DFT results

[DFT (PBEsol)] orthorhombic SiO2 (silicon(IV) oxide) in Ibam, no. 72, -1.2% uniaxial strain parallel to [100]: static dielectric constant = 4.6; vs measured: unstrained SiO2 (phase not stated): static permittivity = 3.9
[r2SCAN meta-GGA] tetragonal Na2Ca2AsP in P-4m2, no. 115: static dielectric constant = 9.4